| Formula | Case | Functional | Remark | Pseudocubic short-axis length [Å] | Intermediate edge length of the pseudocubic cell [Å] | Longest pseudocubic lattice parameter [Å] |
|---|---|---|---|---|---|---|
| antipolar Pbca-ZrO2 with 6.25% of the host cations replaced by aluminum and 1.56% of the oxygen sites left vacant to compensate | epitaxial constraint: polar phase (001), biaxial strain -1%, orientation of lowest energy for this phase, 1 SQS, Zr30Al2O63 | LDA | not checked against measurements | 4.950 | 5.049 | 5.138 |
| antipolar orthorhombic (Pbca) Hf0.5Zr0.5O2 with Ce on 18.8% of the cation sites | stress-free, one quasi-random Hf13Zr13Ce6O64 cell | LDA | - | 5.068 | 5.098 | 5.235 |
| antipolar Pbca-Hf0.5Zr0.5O2 with 6.25% of the host cations replaced by aluminum and 6.25% by tantalum | σ = 0, single SQS configuration, Hf14Zr14Al2Ta2O64 | r²SCAN | not checked against measurements | 4.991 | 5.055 | 5.217 |
| t-phase ZrO2 (P42/nmc) with 6.25% Sc (cation-site basis) and 1.56% compensating O vacancies (O-site basis) | epitaxial constraint: polar phase (111), biaxial strain 0%, orientation of lowest energy for this phase, 1 SQS, Zr30Sc2O63 | r²SCAN+rVV10 | not checked against measurements | 5.081 | 5.085 | 5.189 |
| vacancy-compensated Er-doped Hf0.5Zr0.5O2 (monoclinic, P21/c) with 6.25% Er on cation sites and 1.56% vacancies on O sites | epitaxial constraint: polar phase (001), biaxial strain -2%, orientation of lowest energy for this phase, 1 SQS, Hf15Zr15Er2O63 | GGA-PBEsol | not checked against measurements | 4.948 | 5.147 | 5.386 |
| tetragonal (P42/nmc) Hf0.5Zr0.5O2 with B on 6.25% of the cation sites and compensating vacancies on 1.56% of the O sites | stress-free, one quasi-random Hf15Zr15B2O63 cell | LDA | not checked against measurements; the tetragonal cell is distorted, and is tetragonal only on average | 5.026 | 5.029 | 5.101 |
| tetragonal (P42/nmc) ZrO2 with Al on 12.5% of the cation sites, Ti on 6.25% of the cation sites and compensating vacancies on 3.12% of the O sites | stress-free, one quasi-random Zr26Al4Ti2O62 cell | LDA | not checked against measurements | 4.989 | 5.009 | 5.122 |
| monoclinic (P21/c) HfO2 with uncompensated vacancies on 3.12% of the O sites | stress-free, Hf32O62 cell | LDA | not checked against measurements | 5.043 | 5.140 | 5.203 |
| monoclinic (P21/c) ZrO2 | clamped to the polar phase's (101) plane at -1% biaxial strain, in its own lowest orientation | r²SCAN+rVV10 | not checked against measurements; the monoclinic phase is strongly distorted | 5.010 | 5.190 | 5.482 |
| Si-doped tetragonal Hf0.5Zr0.5O2 (P42/nmc) with 6.25% of the cation sites substituted | epitaxial constraint: polar phase (001), biaxial strain -1%, orientation of lowest energy for this phase, 1 SQS, Hf15Zr15Si2O64 | r²SCAN | not checked against measurements; the tetragonal cell is distorted, and is tetragonal only on average | 4.984 | 5.083 | 5.267 |
| tetragonal (P42/nmc) Hf0.5Zr0.5O2 with Ga on 6.25% of the cation sites and compensating vacancies on 1.56% of the O sites | clamped to the polar phase's (111) plane at -1% biaxial strain, in its own lowest orientation, one quasi-random Hf15Zr15Ga2O63 cell | r²SCAN+rVV10 | not checked against measurements; the tetragonal cell is distorted, and is tetragonal only on average | 5.059 | 5.075 | 5.173 |
| vacancy-compensated La-doped HfO2 (monoclinic, P21/c) with 6.25% La on cation sites and 1.56% vacancies on O sites | epitaxial constraint: polar phase (111), biaxial strain +1%, orientation of lowest energy for this phase, 1 SQS, Hf30La2O63 | LDA | not checked against measurements | 4.903 | 5.051 | 5.262 |
| tetragonal (P42/nmc) HfO2 with Ce on 12.5% of the cation sites | clamped to the polar phase's (111) plane at +2% biaxial strain, in its own lowest orientation, one quasi-random Hf28Ce4O64 cell | r²SCAN+rVV10 | not checked against measurements; the tetragonal cell is distorted, and is tetragonal only on average | 5.125 | 5.152 | 5.246 |
| lanthanum and tantalum co-doped tetragonal-phase Hf0.5Zr0.5O2 (P42/nmc), at 6.25% and 6.25% of cation sites, respectively | epitaxial constraint: polar phase (001), biaxial strain -2%, orientation of lowest energy for this phase, 1 SQS, Hf14Zr14La2Ta2O64 | r²SCAN+rVV10 | not checked against measurements | 4.977 | 5.167 | 5.235 |
| t-phase ZrO2 (P42/nmc) with 6.25% Sr (cation-site basis) and 3.12% compensating O vacancies (O-site basis) | epitaxial constraint: polar phase (001), biaxial strain 0%, orientation of lowest energy for this phase, 1 SQS, Zr30Sr2O62 | LDA | not checked against measurements | 5.022 | 5.057 | 5.233 |
| monoclinic (P21/c) ZrO2 with La on 6.25% and Gd on 6.25% of cation sites and compensating vacancies on 3.12% of O sites | σ = 0, single SQS configuration, Zr28La2Gd2O62 | r²SCAN+rVV10 | not checked against measurements | 5.179 | 5.263 | 5.322 |
| aluminum-doped tetragonal Hf0.5Zr0.5O2 (P42/nmc), 6.25% of cation sites, with O vacancies on 1.56% (compensating) plus 1.56% (uncompensated) of O sites | σ = 0, single SQS configuration, Hf15Zr15Al2O62 | GGA-PBEsol | not checked against measurements; the atoms moved further after the cell was relaxed, which leaves some stress | 5.037 | 5.040 | 5.156 |
| monoclinic (P21/c) ZrO2 with Y on 3.12% and Ga on 3.12% of cation sites and compensating vacancies on 1.56% of O sites | σ = 0, single SQS configuration, Zr30YGaO63 | GGA-PBEsol | not checked against measurements | 5.138 | 5.203 | 5.306 |
| Pca2₁ ZrO2 with 3.12% Sr on cation sites, compensated by vacancies on 1.56% of O sites | epitaxial constraint: polar phase (001), biaxial strain +2%, orientation of lowest energy for this phase, 1 SQS, Zr31SrO63 | LDA | not checked against measurements | 4.956 | 5.122 | 5.327 |
| t-phase ZrO2 (P42/nmc) with 6.25% Ga (cation-site basis) and 1.56% compensating O vacancies (O-site basis) | epitaxial constraint: polar phase (111), biaxial strain +2%, orientation of lowest energy for this phase, 1 SQS, Zr30Ga2O63 | LDA | not checked against measurements; the tetragonal cell is distorted, and is tetragonal only on average | 5.055 | 5.065 | 5.163 |
| tetragonal (P42/nmc) HfO2 with Si on 6.25% of the cation sites | clamped to the polar phase's (111) plane at +2% biaxial strain, in its own lowest orientation, one quasi-random Hf30Si2O64 cell | GGA-PBEsol | not checked against measurements; the tetragonal cell is distorted, and is tetragonal only on average | 5.022 | 5.115 | 5.188 |
| monoclinic (P21/c) Hf0.5Zr0.5O2 with Y on 6.25% of the cation sites and Ta on 6.25% of the cation sites | clamped to the polar phase's (001) plane at +2% biaxial strain, in its own lowest orientation, one quasi-random Hf14Zr14Y2Ta2O64 cell | GGA-PBEsol | not checked against measurements | 5.139 | 5.145 | 5.352 |
| tetragonal (P42/nmc) ZrO2 with Ga on 12.5% of the cation sites and compensating vacancies on 3.12% of the O sites | stress-free, one quasi-random Zr28Ga4O62 cell | r²SCAN+rVV10 | not checked against measurements; the tetragonal cell is distorted, and is tetragonal only on average | 5.061 | 5.105 | 5.149 |
| monoclinic (P21/c) ZrO2 with In on 6.25% of the cation sites and Nb on 6.25% of the cation sites | stress-free, one quasi-random Zr28In2Nb2O64 cell | LDA | not checked against measurements | 5.076 | 5.176 | 5.233 |
| t-phase HfO2 (P42/nmc) with 6.25% Nd (cation-site basis) and 1.56% compensating O vacancies (O-site basis) | epitaxial constraint: polar phase (001), biaxial strain -2%, orientation of lowest energy for this phase, 1 SQS, Hf30Nd2O63 | r²SCAN | not checked against measurements; the tetragonal cell is distorted, and is tetragonal only on average | 4.953 | 5.169 | 5.170 |
| P21/c monoclinic ZrO2 with cation-site La (6.25%) and anion-site F (3.12%) | σ = 0, single SQS configuration, Zr30La2O62F2 | HSE | not checked against measurements | 5.201 | 5.231 | 5.363 |
| t-phase ZrO2 (P42/nmc) with 3.12% Ba (cation-site basis) and 1.56% compensating O vacancies (O-site basis) | epitaxial constraint: polar phase (001), biaxial strain -1%, orientation of lowest energy for this phase, 1 SQS, Zr31BaO63 | GGA-PBEsol | not checked against measurements | 5.002 | 5.119 | 5.223 |
| HfO2:Ti (12.5 cat%) in the monoclinic P21/c phase | σ = 0, single SQS configuration, Hf28Ti4O64 | r²SCAN+rVV10 | not checked against measurements | 5.053 | 5.149 | 5.238 |
| Si-alloyed polar Pca2₁ ZrO2 with Si on 6.25% of cation sites | epitaxial constraint: polar phase (001), biaxial strain -2%, orientation of lowest energy for this phase, 1 SQS, Zr30Si2O64 | r²SCAN | not checked against measurements | 4.958 | 5.129 | 5.222 |
| indium and tantalum co-doped tetragonal-phase ZrO2 (P42/nmc), at 6.25% and 6.25% of cation sites, respectively | σ = 0, single SQS configuration, Zr28In2Ta2O64 | GGA-PBEsol | not checked against measurements | 5.070 | 5.071 | 5.203 |
| monoclinic (P21/c) HfO2 with Lu on 6.25% of the cation sites and Nb on 6.25% of the cation sites | stress-free, one quasi-random Hf28Lu2Nb2O64 cell | LDA | not checked against measurements | 5.050 | 5.146 | 5.214 |
| nonpolar orthorhombic Pbcn polymorph of Hf0.5Zr0.5O2 in which Ta occupies 6.25% of the metal positions and N occupies 3.12% of the anion positions | σ = 0, single SQS configuration, Hf15Zr15Ta2O62N2 | GGA-PBEsol | not checked against measurements | 4.937 | 5.188 | 5.693 |